crystal & space group & system & method & remark & result & experimental value \\
\hline
Ge$_{3}$Sb$_{2}$Se$_{3}$Te$_{3}$ & #8 & - & LDA & - & electronic density of states near the Fermi level (within about 0.4 eV) 0.237 states/eV per atom & - \\
InPdZr$_{6}$ & #139 & - & PBEsol & - & formation energy -0.25 eV per atom & - \\
AlGaPtSc (010) surface & #36 & film 9.7 angstroms in thickness & HSE06 & - & electronic density of states near the Fermi level (within about 0.2 eV) 0.423 states/eV per atom & - \\
AlCo$_{2}$Mo & #225 & neutral aluminum on the cobalt site, supercell size: 32 atoms & r²SCAN & - & electronic density of states near the Fermi level (within about 0.4 eV) 0.456 states/eV per atom; spin polarization near the Fermi level 86.25 %; net spin magnetisation per cell 23.94 μB; maximum local spin moment 1.465 μB & - \\
Mo$_{3}$Te$_{8}$Ti & #187 & neutral vacant molybdenum site (site 2 of 2), supercell size: 36 atoms & rVV10 & - & electronic density of states near the Fermi level (within about 0.4 eV) 0.600 states/eV per atom & - \\
Mo2CSi & P-6m2 & (11-20) surface, 4.4 Å film & MS-B86bl & - & work function φ 4.02 eV & - \\
rammelsbergite (NiAs2) & Pnnm & (100) surface, 11.8 Å film & r²SCAN & - & electronic density of states near the Fermi level (within about 0.2 eV) 0.299 states/eV per atom & - \\
GaSe$_{2}$Y (11-20) surface & #166 & film 6.0 angstroms in thickness & HSE06 & - & E$_{vac}$ − E$_{VBM}$ 4.36 eV & - \\
NaNiO2 & P21/c & (010) surface, 13.5 Å film & r2SCAN+rVV10 & - & E$_{vac}$ − E$_{VBM}$ 4.19 eV & - \\
NaO$_{6}$Pb$_{2}$Ru & #14 & - & PBEsol & - & electronic density of states near the Fermi level (within about 0.4 eV) 0.345 states/eV per atom; spin polarization near the Fermi level 17.45 %; maximum local spin moment 0.712 μB & - \\
infinite-layer CuO$_{2}$Sr & - & fluorine replacing oxygen, sublattice concentration 1/16 & r²SCAN & - & lattice parameter along the a axis 3.931 Å; lattice parameter c 3.433 Å; mean distance between the dopant and its 2 nearest neighbours 2.079 Å; ΔV$_{atom}$/V$_{atom}$ 0.819 % & - \\
HfScZr$_{6}$ & #187 & neutral hafnium on the zirconium site (site 2 of 2), supercell size: 24 atoms & r2SCAN+SOC & - & electronic density of states near the Fermi level (within about 0.4 eV) 0.851 states/eV per atom & - \\
AuIr$_{2}$La$_{3}$Mg$_{3}$ (10-10) surface & #189 & film 19.6 angstroms in thickness & vdW-DF-cx & doubtful: it includes the strain energy of another functional's geometry & surface formation energy 1.35 J m⁻² & - \\
BaF$_{6}$Os (11-20) surface & #166 & film 3.8 angstroms in thickness & PBEsol & - & surface formation energy 0.21 J m⁻² & - \\
Al$_{3}$Ca$_{3}$Sn$_{2}$Zn & #157 & neutral vacant aluminum site, 27-atom supercell, referenced to the pure elements & PET-OMat-S (machine-learned potential) & - & defect formation enthalpy ΔH$_{f}$ 0.90 eV & - \\
anatase TiO2 & I41/amd & H substituting for O, 12.5% H & r²SCAN & - & calculated max. energy gap near E$_{F}$ 2.634 eV; calculated energy separation between the highest filled and lowest empty states 0.000 eV & undoped TiO2 (anatase, I41/amd): band gap 3.2 eV (bulk) \\
AlNZr$_{3}$ & #63 & hafnium replacing zirconium (14-fold site), x_Hf = 16.7% & vdW-DF3-opt1 & - & electronic density of states near the Fermi level (within about 0.4 eV) 0.610 states/eV per atom & - \\
PdYbZn & - & (001) film, approximately 8 Å thick, with Ce on the outermost Yb sites & TM & - & work function φ 2.75 eV & - \\
ordered Mg$_{0.25}$Hg$_{0.25}$Zn$_{0.5}$S & #160 & - & PBEsol & - & bulk elastic modulus 66 GPa & - \\
AuBr$_{4}$Na$_{5}$ & #12 & - & HSE06 & - & cell volume per atom 27.1 Å³/atom & - \\
AuLaZn$_{2}$ & #63 & - & BEEF-vdW & - & electronic density of states near the Fermi level (within about 0.2 eV) 0.652 states/eV per atom & - \\
CoFe$_{7}$ & #47 & neutral vacant iron site (site 1 of 5), supercell size: 32 atoms & PBEsol & doubtful & net spin magnetisation per cell 68.64 μB & - \\
trigonal Rb2LiAlH6 & P-3m1 & neutral F_i, 60-atom cell & r2SCAN+D3(BJ)-ATM & - & calculated max. energy gap near E$_{F}$ 2.229 eV; calculated energy separation between the highest filled and lowest empty states 0.738 eV & - \\
Ti5Al2C3 & R-3m & Cr substituting for Al, 1 in 8 & PBEsol & - & substitution energy E$_{sub}$ 2.41 eV & - \\
ordered Cd$_{0.4}$Zn$_{0.6}$S$_{0.8}$Se$_{0.2}$ (100) surface & #119 & film 7.9 angstroms in thickness & N12 & - & E$_{vac}$ − E$_{VBM}$ 5.73 eV & - \\
MnIrCoGe & F-43m & Ag substituting for Ir, 1 in 8 & PBEsol+DMFT & - & max. long-lived d moment (PM state) 3.645 μB; largest instantaneous d-electron local moment 3.784 μB & - \\
Co4Ni & Immm & (010) surface, 3.5 Å film & r²SCAN & - & work function φ 4.55 eV & - \\
Ag$_{3}$PTe$_{4}$ & #31 & - & SCAN+rVV10 & doubtful: it includes the strain energy of another functional's geometry & formation energy 0.05 eV per atom & - \\
ordered InSn$_{0.5}$Ge$_{0.5}$Te$_{2}$ & #10 & neutral vacant germanium site, supercell size: 32 atoms & r²SCAN & - & average outward relaxation of the first-neighbor shell around the defect 0.105 Å; maximum atomic displacement in the host lattice 0.156 Å & - \\
ordered YAgSe$_{0.75}$S$_{0.25}$Te & #6 & - & r2SCAN+D3(BJ) & - & hole effective mass m$_{h}$* harmonically averaged over directions 0.797 mₑ; E$_{mix}$ (ref. YAgSeTe and YAgSTe, both R-3m) 3.440 meV per atom & - \\
CNNb$_{2}$ & #44 & - & r²SCAN & - & cell volume per atom 11.2 Å³/atom & - \\
Cu$_{11}$Sb$_{3}$ & #6 & - & r²SCAN & - & lattice parameter along the a axis 4.865 Å; cell length b 4.213 Å; lattice parameter c 9.875 Å & - \\